DFT results

| compound | symmetry | theory | remark | result |
|---|---|---|---|---|
| HfGeO4 | C2/m | GGA-PBEsol | doubtful | hole mass (harmonic mean over directions) 2.333 m_e |
| Ba<sub>4</sub>HF<sub>3</sub>Cl<sub>4</sub> | I-42m, no. 121 | GGA-PBE | doubtful | hole mass (harmonic mean over directions) 7.486 m_e |
| Li<sub>2</sub>HgI<sub>4</sub> (lithium mercury iodide) | P-42m, no. 111 | GGA-PBE | - | hole mass (harmonic mean over directions) 0.744 m_e; shear modulus (Hill average) 4.75 GPa; Young's modulus (Hill average) 12.33 GPa; elastic constant C11 13.66 GPa; elastic constant C12 6.80 GPa; elastic constant C13 9.05 GPa |
| SrBiSbO<sub>6</sub> | P312, no. 149 | GGA-PBE | - | hole mass (harmonic mean over directions) 3.818 m_e |
| cubic BTO | - | GGA-PBE | doubtful | hole mass (harmonic mean over directions) 1.200 m_e |
| ScInAl<sub>2</sub>N<sub>4</sub> (scandium indium aluminum nitride) | Pm, no. 6 | GGA-PBE | doubtful | hole mass (harmonic mean over directions) 0.726 m_e |
| B<sub>6</sub>P<sub>5</sub>N | P31m, no. 157 | GGA-PBE | - | hole mass (harmonic mean over directions) 0.390 m_e; energy of mixing from BN and BP in the P63mc structure 168.1 meV/atom |
| Cs<sub>4</sub>SnPbCl<sub>12</sub> (cesium tin lead chloride) | P4/mmm, no. 123 | PBE+D3(BJ) | doubtful | hole mass (harmonic mean over directions) 1.719 m_e |